Simulation summary

* Nb(110) whose terrace holds 3.3 Br atoms per nm², etch step *NbBr3 + *Br → NbBr4(g) (the Nb is an adatom, and takes Br from the terrace), surface unit cell of 1.23 nm²: r2SCAN+rVV10 (remark: other bonds change too) interatomic Nb-Br distance in the activated complex (bond made by the reaction) 3.19 Å, Nb–Br separation at the saddle point (shortest of 3 bonds broken in the reaction) 2.69 Å, Nb–Br separation at the saddle point (longest of 3 bonds broken in the reaction) 3.02 Å, lower bound on the magnitude of the transition-state imaginary frequency 51 1/cm